Simulation summary

| formula | method | C-P distance in the transition state (breaking bond) [Å] | magnitude of the transition state's imaginary frequency (rigid slab) [cm-1] | net Bader charge on the adsorbate in the transition state [e] | zero-point correction to the forward barrier [eV] |
|---|---|---|---|---|---|
| adsorbed PCH₃ → adsorbed CH₃ + adsorbed P on η2-CuAl(001) with Al/Cu termination, lattice axes labelled so that b < c < a | rev-vdW-DF2 | 2.24 | 357 | -1.33 | -0.07 |